First-principles data

half-monolayer (2×1) phase of O in triply coordinated sites on Mo(110), C atom (in C2H6N; bonded to 3 H and N; one of 2 alike) of reacted Hf(NMe2)4 (split into C6H18HfN3 (on Mo and O) and C2H6N (on Mo)), coverage 0.89 per nm² / r2SCAN ΔSCF on r2SCAN+rVV10 geometries (remark: its lab check passed, but had no case like this; other products may be lower) / C 1s XPS peak position on a Fermi-referenced binding-energy scale calibrated with one measured line 285.21 eV
α-quartz SiO2, complex formed by an interstitial fluorine atom and an arsenic dopant on a silicon site (F_i–As_Si), charge -1, spin 1/2, about C1 symmetry, nucleus: O with 1 Si at 1.60 Å and 1 As at 1.86 Å, 1.86 Å from the atom with the most spin / HSE06 (remark: this charge is never the stable one) / spin-up minus spin-down p occupation in the atom's PAW sphere 0.104 electrons
non-crystalline InGaZnO4 with 6.9 surface OH groups per square nanometer, reaction [C6H6N]* + HfCl4 → Cl* + [C6H6N]HfCl3 at a full inhibitor layer of aniline (bound by aniline + OH* → C6H6N* + H2O; 4.3 per nm²), less one molecule per cell,, 1.16 nm² cell / rev-vdW-DF2//r2SCAN+rVV10 (remark: not checked against measurements; from a constrained structure, not a true saddle; one patch of a glass that a learned potential made; the slab has a lower form) / transition-state level, with the zero of energy at the separated reactants -0.09 eV / activation barrier relative to the adsorbed state 0.95 eV
diamond cubic Si (Fd-3m), Ga on Si's site next to Sn on Si's site, charge 0, spin 1/2, about C3v symmetry, nucleus: Sn with 3 Si at 2.53 Å and 1 Ga at 2.66 Å, part of the defect and with the most spin / DD-PBE0 on HSE06 geometries (remark: probably depends on the cell's size; the isotropic part lacks core polarization) / isotropic ¹¹⁹Sn hyperfine coupling constant A_iso -125 MHz / anisotropic ¹¹⁹Sn hyperfine coupling constant b (A∥ = a + 2b) -174 MHz
monoclinic HfO2, native hafnium interstitial (Hf_i), charge +1, spin 1/2, about C1 symmetry, nucleus: Hf with 7 O at 2.11 to 2.47 Å and 2 Hf at 2.56 to 2.72 Å, part of the defect and with the most spin / PBEsol on HSE06 geometries (remark: hardly checked against measurements for such a metal; the orbital term is left out, and may be large; the isotropic part lacks core polarization) / isotropic hyperfine coupling constant of ¹⁷⁷Hf 142 MHz / ¹⁷⁷Hf dipolar HFC A_dip (A∥ = A_iso + 2A_dip) 14.9 MHz
Ru (0001), bare, reaction RuCpEt(CO)2 → Ru(C5H5)Et(CO)* + CO* (RuCpEt(CO)2 = dicarbonyl(cyclopentadienyl)(ethyl)ruthenium) at a full inhibitor layer of bis(dimethylamino)dimethylsilane (bound by SiMe2(NMe2)2 → SiC6H17N2* + ½ H2; 1.9 per nm²), less one molecule per cell,, 1.57 nm² cell, gas at 10 Pa / transition-state theory on optB88-vdW//r2SCAN+rVV10 (remark: not checked against measurements; an unconfirmed saddle; with estimated vibrations) / log10 of net reaction events per site per second at 150 °C, disregarding competing reactions 4.2 / log10 of net reaction events per site per second at 250 °C, disregarding competing reactions 4.2 / log10 of net reaction events per site per second at 350 °C, disregarding competing reactions 4.1
gas-phase dissociation GaF3(py)⁺ (in loosely held pieces) → GaF2(py)⁺ + F, py: pyridine / ωB97M-V//ωB97X-D3(BJ) (remark: not checked against measurements) / ΔE_diss(0 K) 1.46 eV
CH2NH2* → CHNH2* + H* on W(110) / rev-vdW-DF2 / stretched C-H bond length in the TS geometry (bond breaking) 1.56 Å / ν‡ (magnitude of the imaginary frequency, fixed slab) 1065 cm^-1 / Bader charge on the adsorbate in the transition state (net) -0.71 e / ΔE_ZPE‡ for the forward reaction -0.12 eV